First-principles data

Calculations on the (10-13) surface of BaInGeF (P3m1, trigonal) with r2SCAN (remark: may be polar) yield a specific surface energy of 0.56 J/m^2.
With r2SCAN, we obtain for rocksalt calcium monotelluride (Fm-3m, cubic) a mass density of 4.28 g/cm³ and a crystal binding energy relative to isolated atoms of 4.10 eV atom⁻¹. Experimentally, it has a density of 4.33 g/cm³ (B1) and a cohesive energy of 662 kJ/mol (heats of formation).
With r2SCAN+rVV10, we obtain for LaY3Mn4Si4 (P4mm, tetragonal) a magnetic moment per atom of 0.00 μB/atom.
Calculations on Ag2SnTe2Se (Cmc21, orthorhombic) with r2SCAN+rVV10 yield an E_f of -0.15 eV atom⁻¹.